* Fe$_{3}$Co$_{4}$Al (Im$\bar{3}$m): DFT (PBE) E$_{form}$ -0.19 eV/atom
* Ba$_{2}$PtPb (Cmcm): DFT (PBE) E$_{form}$ -0.55 eV/atom
* IrPS (Pmn2$_{1}$): DFT (r2SCAN) E$_{form}$ -0.85 eV/atom
* Cs$_{2}$Li$_{2}$FeO$_{4}$ (C2/m): DFT (r2SCAN) E$_{form}$ -1.69 eV/atom
* YMoSbO6 (P-421m): r²SCAN+rVV10 E$_{form}$ -2.50 eV/atom
* Li$_{4}$As$_{2}$Se$_{3}$ (P2/c): DFT (r2SCAN) E$_{form}$ -0.95 eV/atom
* RbAuTe (Pmma): DFT (r2SCAN) E$_{form}$ -0.79 eV/atom
* tantalum chromium iron germanide TaCrFe4Ge2 (#166): DFT (PBE) E$_{form}$ -0.12 eV/atom
* LiCo$_{2}$Ge (Fm$\bar{3}$m): DFT (PBE) E$_{form}$ -0.21 eV/atom
* CsMgAlF$_{6}$ (Imma): DFT (r2SCAN) E$_{form}$ -3.78 eV/atom
* double perovskite LiLa$_{2}$SbO$_{6}$: DFT (PBE) E$_{form}$ -2.60 eV/atom
* Sc$_{5}$B$_{6}$C$_{6}$ (P$\bar{3}$1m): DFT (PBE) E$_{form}$ -0.53 eV/atom
* ZrFe4Al8 (I4/mmm): DFT (r2SCAN) E$_{form}$ -0.38 eV/atom
* LiZnAl$_{3}$P$_{4}$ (P$\bar{4}$3m): r²SCANh E$_{form}$ -0.70 eV/atom
* NiTcO$_{3}$ (R3): r²SCAN+U E$_{form}$ -1.52 eV/atom
* NbSiP (P4/nmm): DFT (PBE) E$_{form}$ -0.69 eV/atom